With r²SCAN+rVV10, we obtain for the reaction MoCp2H2 → MoH(C5H5)2* + H* (opening one of the surface's Si-Si bonds; MoCp2H2 = bis(cyclopentadienyl)dihydridomolybdenum) on silicon (100) surface, 2×1 dimer reconstruction, with one hydrogen atom on each dimer atom (in-plane cell area 1.18 nm²) a d_TS(Mo–Si) of the bond formed in the reaction of 2.72 Å, a d_TS(H–Si) of the bond formed in the reaction of 2.42 Å, a d_TS(Mo–H) of the bond cleaved in the reaction of 1.88 Å, an interatomic Si–Si distance at the TS for a bond that breaks of 3.55 Å and a lower bound on the imaginary frequency along the reaction coordinate at the transition state of 107 cm⁻¹.